DFT (r2SCAN) run on Mg3BN3 in P63/m, at 600 K finished: 50% quantile of the κL-weighted phonon frequency distribution = 109 cm-1, 90% quantile of the κL-weighted phonon frequency distribution = 289 cm-1
HSE06 with spin–orbit coupling run on AlTaO4 (aluminum tantalate) in #12, n-type conduction finished: S at carrier concentration 1e+18 cm⁻³ and T = 600 K = -693 μV/K, S at carrier concentration 1e+19 cm⁻³ and T = 600 K = -495 μV/K, S at carrier concentration 1e+20 cm⁻³ and T = 600 K = -298 μV/K, S at carrier concentration 1e+21 cm⁻³ and T = 600 K = -113 μV/K
r²SCAN+U run on Mn2CoSiO4 in #8, at 300 K finished: median phonon mean free path for heat conduction = 17 nm, median speed of heat-carrying phonons = 2.8 km s⁻¹, median lifetime of heat-carrying phonons = 5.6 ps
r²SCAN with spin–orbit coupling run on ordered BeSe0.5S0.5 in #115, valence-band holes finished: S at carrier concentration 1e+18 cm⁻³ and T = 300 K = 461 μV/K, S at carrier concentration 1e+19 cm⁻³ and T = 300 K = 276 μV/K, S at carrier concentration 1e+20 cm⁻³ and T = 300 K = 140 μV/K, S at carrier concentration 1e+21 cm⁻³ and T = 300 K = 51 μV/K